{"formula": "monoclinic C10H10F6IN2P", "sg": "C2/m, No. 12", "xc": "r2SCAN+D4", "hole effective mass (harmonic mean over directions) [m0]": 1.687}
{"formula": "orthorhombic MnFe3Co2Ni2", "sg": "Amm2, No. 38", "case": "at 15 gigapascals", "xc": "MACE-MPA-0 (machine-learned potential)", "volume [Å^3/atom]": 10.5}